{"compound": "tetragonal TiCoNi2 intermetallic", "space_group": "P4/mmm, no. 123", "system": "+1% equibiaxial strain in (001)", "method": "PBEsol", "strain component in the direction normal to (001) [%]": -1.013}
{"compound": "orthorhombic zirconium vanadium carbide ZrV2C2", "space_group": "Immm, no. 71", "method": "LAK", "electronic DOS in a window of about ±0.2 eV centered on the Fermi energy [states/eV per atom]": 0.365}
{"compound": "trigonal YbCl2 (ytterbium(II) chloride)", "space_group": "P-3m1, no. 164", "method": "TM", "remark": "4f levels left out", "computed band gap Eg [eV]": 5.5}
{"compound": "AgFeRh4Al2", "space_group": "P4/mmm", "method": "PBEsol", "magnetic moment [μB/atom]": 0.5}
{"compound": "tetragonal CrPt5 intermetallic", "space_group": "P4/mmm, no. 123", "method": "PBEsol", "magnetic moment [μB/atom]": 0.1}
{"compound": "hexagonal vanadium mercury nitride V3HgN2", "space_group": "P63/mmc, no. 194", "method": "SevenNet-0 (machine-learned potential)", "lowest optical-branch frequency at the BZ center (negative for an imaginary mode) [1/cm]": 20.61}
{"compound": "monoclinic barium tin arsenide BaSnAs", "space_group": "P21/m, no. 11", "method": "r2SCAN", "remark": "doubtful", "electronic DOS in a window of about ±0.2 eV centered on the Fermi energy [states/eV per atom]": 0.447}
{"compound": "tetragonal yttrium palladium zinc silicide Y2Pd3ZnSi4", "space_group": "P-4m2, no. 115", "method": "vdW-DF3-opt1", "electronic DOS in a window of about ±0.2 eV centered on the Fermi energy [states/eV per atom]": 0.309}